Computed values

compound; case; method; remark; result
Si diffusion along the Σ9 (114)[1-10] symmetric tilt grain boundary in bcc Mo; -; RPBE; the same calculation in r2SCAN missed its lab check; segregation energy relative to the most stable site in bulk Mo (negative = favourable) -1.18 eV
hydroxylated hexagonal La2O3(0001), with 10.0 OH per nm²; reaction O-H* + AlMe3 → O-AlMe2* + CH4 (first ligand exchange), 1.20 nm² cell; ωB97M-V//r²SCAN+rVV10; not checked against measurements; precursor-state adsorption energy before reaction (negative = bound) -2.30 eV